DFT results

Crystal  Symmetry  System  experiment  Method  Remark  Result
HfS2  P-3m1  on the lattice of HfSe2  -  r²SCAN+D3(BJ)  -  avg. NN distance r<sub>NN</sub> 2.567 Å; average S-site bond length (3 nearest neighbors) 2.567 Å
Y<sub>4</sub>AlS<sub>3</sub>  I4/mmm, tetragonal  same cell size and shape as Y<sub>4</sub>InS<sub>3</sub>  -  DFT (r2SCAN)  -  avg. NN distance r<sub>NN</sub> 2.841 Å; average Al-site bond length (6 nearest neighbors) 2.879 Å
Cd<sub>3</sub>Sn<sub>2</sub>Se<sub>2</sub>Te<sub>3</sub>  C2/m, monoclinic  +1.5% biaxial strain parallel to (001), zero out-of-plane strain  -  DFT (r2SCAN)  -  avg. NN distance r<sub>NN</sub> 2.866 Å; minimum first-shell coordination distance d<sub>min</sub> of Cd 2.816 Å; longest center-to-vertex distance in the Cd coordination polyhedron 3.181 Å
SnGe  C2/m  -3.6% biaxial strain in the (010) plane, other dimensions held  -  DFT (r2SCAN)  -  avg. NN distance r<sub>NN</sub> 2.681 Å; minimum first-shell coordination distance d<sub>min</sub> of Ge 2.538 Å; longest center-to-vertex distance in the Ge coordination polyhedron 2.538 Å
TlSe-type InGaSe2  I4/mcm  +3.6% biaxial strain in the (001) plane, other dimensions held  -  DFT (r2SCAN)  -  avg. NN distance r<sub>NN</sub> 2.621 Å; minimum first-shell coordination distance d<sub>min</sub> of Ga 2.440 Å; longest center-to-vertex distance in the Ga coordination polyhedron 2.440 Å
Ga<sub>5</sub>N<sub>2</sub>PAs<sub>2</sub>  R3m, rhombohedral  -2.4% biaxial strain parallel to (0001), zero out-of-plane strain  -  DFT (r2SCAN)  -  avg. NN distance r<sub>NN</sub> 2.138 Å; minimum first-shell coordination distance d<sub>min</sub> of P 2.263 Å; longest center-to-vertex distance in the P coordination polyhedron 2.292 Å
Au<sub>2</sub>Cu<sub>2</sub>O<sub>3</sub>  I4<sub>1</sub>/amd, tetragonal  same cell size and shape as Ag<sub>2</sub>Cu<sub>2</sub>O<sub>3</sub>  -  DFT (r2SCAN)  -  avg. NN distance r<sub>NN</sub> 1.978 Å; average Au-site bond length (2 nearest neighbors) 2.035 Å
RbRuO<sub>3</sub>  P2<sub>1</sub>/c, monoclinic  same cell size and shape as KRuO<sub>3</sub>  -  DFT (PBEsol)  -  avg. NN distance r<sub>NN</sub> 1.984 Å; average Rb-site bond length (5 nearest neighbors) 2.833 Å
Fe<sub>3</sub>Mn<sub>2</sub>Pt<sub>4</sub>Au<sub>3</sub>  P2/m, monoclinic  same cell size and shape as Fe<sub>3</sub>Mn<sub>2</sub>Pt<sub>4</sub>Ni<sub>3</sub>  -  DFT (PBEsol)  -  avg. NN distance r<sub>NN</sub> 2.562 Å; average Au-site bond length (12 nearest neighbors) 2.616 Å
AmO<sub>2</sub>  Fm-3m, cubic  +2.25% biaxial strain parallel to (001), zero out-of-plane strain  -  DFT (PBEsol)  -  avg. NN distance r<sub>NN</sub> 2.342 Å; minimum first-shell coordination distance d<sub>min</sub> of O 2.342 Å; longest center-to-vertex distance in the O coordination polyhedron 2.342 Å
Li2CrBr4  C2/m  +1.6% biaxial strain in the (010) plane, other dimensions held  -  hybrid DFT (HSE06)  -  avg. NN distance r<sub>NN</sub> 2.597 Å; minimum first-shell coordination distance d<sub>min</sub> of Li 2.689 Å; longest center-to-vertex distance in the Li coordination polyhedron 2.945 Å
C<sub>24</sub>H<sub>18</sub>N<sub>6</sub>  P-1, triclinic  +2.4% biaxial strain parallel to (010), zero out-of-plane strain  -  HSE06+D3  -  avg. NN distance r<sub>NN</sub> 1.153 Å; minimum first-shell coordination distance d<sub>min</sub> of H 1.017 Å; longest center-to-vertex distance in the H coordination polyhedron 1.093 Å
Sr<sub>3</sub>Ag<sub>2</sub>Zn<sub>2</sub>As<sub>4</sub>  P-3m1, trigonal  same cell size and shape as Sr<sub>3</sub>Ag<sub>2</sub>Zn<sub>2</sub>P<sub>4</sub>  -  DFT (r2SCAN)  -  avg. NN distance r<sub>NN</sub> 2.684 Å; first-shell ⟨d⟩ at the As site 2.525 Å
L10 NiPt  P4/mmm, tetragonal  under +1.5% shear between [001] and [100]  -  DFT (r2SCAN)  -  avg. NN distance r<sub>NN</sub> 2.607 Å; minimum first-shell coordination distance d<sub>min</sub> of Ni 2.607 Å; longest center-to-vertex distance in the Ni coordination polyhedron 2.707 Å
LuTaO<sub>4</sub>  Cmc2<sub>1</sub>, orthorhombic  ε = +3% along [001], all other strain components zero  -  DFT (r2SCAN)  -  avg. NN distance r<sub>NN</sub> 2.005 Å; minimum first-shell coordination distance d<sub>min</sub> of Ta 1.861 Å; longest center-to-vertex distance in the Ta coordination polyhedron 2.169 Å
Te  P3121  +1.8% shear strain between [11-20] and [1-100]  -  hybrid DFT (HSE06)  doubtful: the cell may not be fully relaxed  avg. NN distance r<sub>NN</sub> 2.795 Å; minimum first-shell coordination distance d<sub>min</sub> of Te 2.795 Å; longest center-to-vertex distance in the Te coordination polyhedron 2.796 Å
HfNb3Co8Cu4  Pm-3m  on the lattice of HfNb3Co8Al4  -  DFT (PBEsol)  -  avg. NN distance r<sub>NN</sub> 2.534 Å; average Cu-site bond length (8 nearest neighbors) 2.557 Å
InAs  Pa-3, cubic  -  -  DFT (r2SCAN)  -  avg. NN distance r<sub>NN</sub> 2.617 Å; unit-cell edge length a 7.475 Å; average In-site bond length (4 nearest neighbors) 2.675 Å
Au6BBi2  Fm-3m  on the lattice of Pd6BBi2  -  DFT (r2SCAN)  -  avg. NN distance r<sub>NN</sub> 2.364 Å; first-shell ⟨d⟩ at the Au site 2.187 Å
Na<sub>2</sub>TlNbO<sub>4</sub>  I-42m, tetragonal  +2% biaxial strain parallel to (110), zero out-of-plane strain  -  hybrid DFT (HSE06)  -  avg. NN distance r<sub>NN</sub> 2.104 Å; minimum first-shell coordination distance d<sub>min</sub> of Tl 2.852 Å; longest center-to-vertex distance in the Tl coordination polyhedron 3.360 Å
Hf<sub>2</sub>Pt<sub>2</sub>Co<sub>2</sub>ZnGa  P-4m2, tetragonal  ε = +2.25% along [110], all other strain components zero  -  DFT (PBEsol)  -  avg. NN distance r<sub>NN</sub> 2.693 Å; minimum first-shell coordination distance d<sub>min</sub> of Hf 2.690 Å; longest center-to-vertex distance in the Hf coordination polyhedron 2.702 Å
CdMn2GeO6  R3  on the lattice of MgMn2GeO6  -  DFT (r2SCAN)  -  avg. NN distance r<sub>NN</sub> 1.890 Å; average Cd-site bond length (6 nearest neighbors) 2.256 Å
Cs<sub>3</sub>TaSe<sub>3</sub>Te  Cmc2<sub>1</sub>, orthorhombic  same cell size and shape as Rb<sub>3</sub>TaSe<sub>3</sub>Te  -  hybrid DFT (HSE06)  -  avg. NN distance r<sub>NN</sub> 2.820 Å; first-shell ⟨d⟩ at the Cs site 3.833 Å
fcc Ar  Fm-3m  -  a = 5.31 Å (fcc, lower-temperature entry of two)  r²SCAN+D3(BJ)  doubtful  avg. NN distance r<sub>NN</sub> 3.745 Å; unit-cell edge length a 5.297 Å; average Ar-site bond length (12 nearest neighbors) 3.745 Å
La<sub>5</sub>Y<sub>3</sub>Sb<sub>8</sub>  R-3m, rhombohedral  +2.25% biaxial strain parallel to (0001), zero out-of-plane strain  -  DFT (r2SCAN)  -  avg. NN distance r<sub>NN</sub> 3.237 Å; minimum first-shell coordination distance d<sub>min</sub> of La 3.264 Å; longest center-to-vertex distance in the La coordination polyhedron 3.321 Å
Ru<sub>3</sub>Pt  I4/mmm, tetragonal  same cell size and shape as Co<sub>3</sub>Pt  -  DFT (PBEsol)  -  avg. NN distance r<sub>NN</sub> 2.535 Å; average Ru-site bond length (12 nearest neighbors) 2.549 Å
Pd5PtSn8  P2/m  +1.2% shear strain between [001] and [010]  -  DFT (r2SCAN)  -  avg. NN distance r<sub>NN</sub> 2.714 Å; minimum first-shell coordination distance d<sub>min</sub> of Sn 2.674 Å; longest center-to-vertex distance in the Sn coordination polyhedron 3.067 Å
Sr<sub>2</sub>CaCoS<sub>6</sub>  P2<sub>1</sub>/c, monoclinic  same cell size and shape as Sr<sub>2</sub>CaIrS<sub>6</sub>  -  DFT (r2SCAN)  -  avg. NN distance r<sub>NN</sub> 2.476 Å; average Co-site bond length (6 nearest neighbors) 2.348 Å
YCo<sub>2</sub>B<sub>2</sub>  Fddd, orthorhombic  same cell size and shape as YIr<sub>2</sub>B<sub>2</sub>  -  DFT (r2SCAN)  -  avg. NN distance r<sub>NN</sub> 2.274 Å; average Co-site bond length (4 nearest neighbors) 2.099 Å
TaNbW2Co8  P3m1  -4.5% uniaxial strain along [1-100], other dimensions held  -  DFT (r2SCAN)  -  avg. NN distance r<sub>NN</sub> 2.374 Å; minimum first-shell coordination distance d<sub>min</sub> of Ta 2.584 Å; longest center-to-vertex distance in the Ta coordination polyhedron 2.860 Å
V<sub>3</sub>Mo<sub>3</sub>Si<sub>2</sub>  R32, rhombohedral  under +5.4% shear between [1-100] and [0001]  -  DFT (r2SCAN)  -  avg. NN distance r<sub>NN</sub> 2.432 Å; minimum first-shell coordination distance d<sub>min</sub> of Si 2.577 Å; longest center-to-vertex distance in the Si coordination polyhedron 2.773 Å
Sr<sub>2</sub>IrRhZn<sub>4</sub>  Amm2, orthorhombic  under +2.25% shear between [001] and [100]  -  DFT (r2SCAN)  -  avg. NN distance r<sub>NN</sub> 2.678 Å; minimum first-shell coordination distance d<sub>min</sub> of Ir 2.542 Å; longest center-to-vertex distance in the Ir coordination polyhedron 2.559 Å